DFT results

compound, space group, system, functional, remark, result
B1 magnesium oxide, -, "substitutional Li on the Mg site next to H at an interstitial site, charge -1, spin 1/2, about C3v symmetry", PBEsol on HSE06 geometries, this charge is never the stable one, total spin-up minus spin-down population of the H atoms 0.47 electrons; total spin-up minus spin-down population of the Li atoms 0.01 electrons; total spin-up minus spin-down population of the Mg atoms 0.05 electrons; total spin-up minus spin-down population of the O atoms 0.46 electrons
β-ZrF4(-111) slab, -, "reaction Zr* + 4 F* + 4 HNMe2(g) → Zr vacancy + Zr(NMe2)4(g) + 4 HF(g) at a top Zr atom (originally bonded to 6 F), 1.80 nm² cell", r²SCAN+rVV10, this method missed its lab check on which materials etch, overall reaction energy per atom removed 7.66 eV
"elementary step CH2C(CH2)N* → CH2C(CH)N* + H* on the Al/Cu-terminated η2-CuAl(001) surface, with cell axes ordered b < c < a", -, -, rev-vdW-DF2, this method missed its lab check, activation energy from the adsorbed reactant 2.01 eV
tetragonal-phase Hf0.5Zr0.5O2 (P42/nmc) with substitutional nitrogen on 3.12% of the anion sublattice and 1.56% of oxygen sites left empty as compensating vacancies, -, "clamped to the polar phase's (111) plane at +2% biaxial strain, in its own lowest orientation, one quasi-random Hf16Zr16O61N2 cell", PBEsol, "the same calculation in r2SCAN+rVV10 missed its lab check; the tetragonal cell is distorted, and is tetragonal only on average", ΔE relative to the polar Pca2_1 film 8.3 meV per formula unit
Cl transfer to the surface (Ta(CH3)3Cl2* → Ta(CH3)3Cl* + Cl*) on the Si-terminated TaSi2(10-12) slab with a preadsorbed H layer of 13.8 atoms nm⁻², -, 1.53 nm² cell, harmonic transition-state theory on RPBE//rev-vdW-DF2, "the surface itself rearranges; may be too fast, as any rise to the separated fragments isn't counted; the reactant is unbound in this method, so this means little", "200 °C forward rate constant, log10(k/s⁻¹) -1.3; 300 °C forward rate constant, log10(k/s⁻¹) 0.9; 400 °C forward rate constant, log10(k/s⁻¹) 2.6"
free-standing (001) slab of monoclinic (P21/c) Hf0.5Zr0.5O2 with 6 cation layers, -, "Hf and Zr in alternate planes, 2×1 cell, bare, doped with 2 Sm for Hf and 1 O vacancy per 53 Å² cell, dopants in the outermost cation layer at the face with the lower vacuum level before doping", r²SCAN+rVV10, this method missed its lab check; includes a rearrangement of a face with the dopants in the middle, "segregation energy relative to the film midplane, with E_seg < 0 meaning segregation is favourable -0.831 eV per Sm"
"a 6-atom Ru cluster on fluorinated α-Al2O3(0001), with 15.3 bridging F per nm²", -, "lowest form found, unreacted with the surface", HSE06+D3(BJ)//r²SCAN+rVV10, the same calculation in r2SCAN+rVV10 missed its lab check; the program warned about an electronic state, energy gain per atom on clustering of isolated adatoms (positive if clustering is favorable) 2.32 eV; mean adsorption energy per atom relative to free atoms (positive = exothermic) 2.63 eV; binding energy relative to separate adsorbed clusters of 4 and 2 atoms (positive if bound) 4.67 eV
Ge(100)(2×1) with two H atoms per dimer (one on each Ge), -, "etch step (*Ge)2(*GeH)Ge• + C2F6(g) → (*Ge)2(*GeH)GeF + CF3(CF2)(g) (the dangling bond taking F from C2F6), 1.28 nm² cell", r²SCAN+rVV10, -, change in zero-point energy from the adsorbed reactant to the transition state -0.09 eV; ZPE correction to ETS (referenced to the separated reactants) -0.07 eV; ΔE_ZPE of adsorption into the pre-reaction state 0.01 eV; zero-point energy correction to the reaction energy from separated reactants to separated products -0.07 eV
t-zirconia, -, substitutional Ca on the Zr site, r²SCAN with HSE06 band edges, the host's gap may be too narrow; the carriers probably lie mostly on the host's atoms, ε(0/-2) − Ev 1.50 eV
gas-phase protolysis Ni(CH2CHCH2)Cp + (CH3)2NNH2 → Ni(CH3N(CH3)NH)Cp + CH3CHCH2, -, -, r²SCAN-D4//ωB97X-D3(BJ), the same calculation in ωB97M-V missed its lab check on activation energies, "Δ‡H at 298 K (singlet PES, referenced to separated reactants) 52.1 kJ mol⁻¹"
bixbyite In2O3, Ia-3, "Mg on In's site, on the In site with 6 O neighbours at a mean 2.19 Å, net spin 1 μB at charge 0 and 0 μB at charge -1, in a metastable form at charge -1", HSE06, "the same atoms are lower as another defect; such barriers missed their lab check, and real ones can be far lower", classical barrier for electron capture at charge state 0 (configuration-coordinate diagram) 0.02 eV
indium phosphide, F-43m, "interstitial Li atom at a coherent twin interface on the (111) plane, a rotation twin, charge +1, relative to its lowest site in the bulk on the polar fault's lower-energy side", r²SCAN (VASP), not checked against measurements; uncertain by about 0.005 eV from the potential step across the fault, "site energy E_site for a position adjacent to 4 P and offset 6.5 Å from the middle of the fault toward the anion-polar face 0.016 eV; relative defect energy ΔE at a site with 4 indium and 6 phosphorus neighbours, 7.3 Å from the fault mid-plane on the anion-face side 0.536 eV"
interstitial H near the interface of Al2O3 on cation-terminated In0.5Ga0.5As(001), -, "4.3 Å into the In0.5Ga0.5As from interface 1, the upper cation-terminated (001) face of In0.5Ga0.5As against Al2O3, bonded to 1 As at charge +1, bonded to 1 Ga at charge -1", HSE06, one site in one model; its depth differs with its charge; this method missed its lab check, "Hubbard U of the defect level, U_eff, with q = 0 as the middle charge state -0.73 eV"
the gas-phase protolysis WH2Cp2 + CH3CH2OH → WH2(CH3CH2O)Cp + CpH, -, -, ωB97X-D3(BJ), -, "ΔSr(T = 298 K, P = 1 bar) 39.1 J/(mol K); change in zero-point energy on reaction -7.2 kJ mol⁻¹"
carbon, Fd-3m, "substitutional Co, charge -2, 3 unpaired electrons, no free-carrier scattering", HSE06 (partly with r²SCAN force constants) + T-matrix and Boltzmann transport, "the same calculation in r2SCAN missed its lab check on dopants that give free carriers; leaves out scattering by the defect's spin or reorientation; from a small supercell, whose images affect the defect strongly", defect density required to reduce the lattice thermal conductivity by 10% at 300 K 1.3e+18 per cm³; defect density required to reduce the lattice thermal conductivity by 50% at 300 K 2e+19 per cm³
aqueous oxidation of the Ge-Ge bond of Ge(OGeH3)2(GeH3)-GeH3 (a cluster model of germanium under its native oxide) by HO2⁻, -, "3 further explicit waters, etchant at 1 mol/L, multistep oxidation", LC-ωPBE-D3(BJ)/SMD//B3LYP-D4, this method missed its lab check, "ΔGRC relative to isolated reactants (T = 25 °C) 21.2 kJ mol⁻¹; ΔG(INT) vs. separated reactants (adduct, 25 °C) 20.8 kJ mol⁻¹; Gibbs free energy of TS2 (Ge–O bond formation, Ge–Ge and O–O bond cleavage) relative to the separated reactants at 25 °C 100.6 kJ mol⁻¹; free energy of the product complex with respect to the isolated reactants at 25 °C -364.5 kJ mol⁻¹"